Computed values

| crystal | symmetry | system | theory | remark | E_form [eV atom⁻¹] | measured |
|---|---|---|---|---|---|---|
| Cs2SrCd2S4 | C2/m | - | WC | - | -1.37 | - |
| KIn2TaSe4 | I-42m | - | LDA | - | -0.70 | - |
| Sr2AgCuAs2 | P-6m2 | - | SevenNet-0 (machine-learned potential) | - | -0.78 | - |
| Ag2InGaO4 | R-3m | superlattice with a 2 + 2 repeat | r2SCAN | - | -1.28 | - |
| TaIrSi | F-43m | - | TPSS | - | -0.63 | - |
| Sc2Zr2Au | I4/mmm | - | HSE06 | doubtful: it includes the strain energy of another functional's geometry | -0.29 | - |
| ZrCu5 | P6/mmm | - | PBEsol | - | -0.06 | - |
| Hf2Co4AgAu | I4/mmm | - | MS-B86bl | - | -0.23 | - |
| CaSnC4N4S4 | C2 | - | PET-OMAD-S (machine-learned potential) | - | -0.14 | - |
| LiNaAl2S4 | I-4 | - | revTPSS | - | -1.27 | - |
| AuBO2 | C2/c | - | LDA | doubtful: it includes the strain energy of another functional's geometry | -1.51 | - |
| Mn3Co4Zn | R-3m | - | r2SCAN+rVV10 | - | -0.09 | - |
| MoAs2 | C2/m | started as C2 | LAK | doubtful: it includes the strain energy of another functional's geometry | -0.17 | - |
| AuAgF6 | P312 | - | r2SCAN-L | - | -1.14 | - |
| Pb5S2Se3 | R3m | - | PET-OMAD-S (machine-learned potential) | - | -0.32 | - |
| B11 TiAu | - | - | LAK | - | -0.41 | - |
| Au3In | Pm-3m | - | LDA | - | -0.12 | - |
| Au2CdSiSe2Te2 | C2 | - | PET-OMAD-S+D3(BJ) (machine-learned potential) | - | -0.04 | - |
| NbTaC | P21/m | - | PBEsol | - | -0.61 | - |
| NbTa2W3 | Cmm2 | - | optPBE-vdW | - | -0.03 | - |
| CuInGeTe3Se | P1 | - | HSE06 | - | -0.31 | - |
| Cu2GaAlTe4 | I-4 | - | r2SCAN | - | -0.39 | - |
| Ba2AlAu | P3m1 | - | r2SCAN | - | -0.37 | - |
| MgCd2Zn3Se6 | Cm | - | HSE06 | - | -0.91 | - |
| Zr2TiCu | P42/mmc | - | PBEsol | - | 0.01 | - |
| LaMo5 | P4/mmm | - | HSE06 | - | 0.35 | - |
| HfSn2SiO8 | I-4m2 | - | PBEsol | - | -2.26 | - |
| PbCrF6 | R-3m | - | r2SCAN | - | -2.70 | - |
| ZnSiO3 | Amm2 | - | HSE06 | - | -2.29 | ZnSiO3 (phase not stated): formation enthalpy -1262 kJ/mol |
| Pb3PtS7Te | R3m | - | r2SCAN | - | -0.25 | - |
| TiTa2AlC2 | P63/mmc | - | HSE06 | doubtful: it includes the strain energy of another functional's geometry | -0.82 | - |
| BaTiMnAs2O | Pmmm | - | HSE06 | doubtful | -1.45 | - |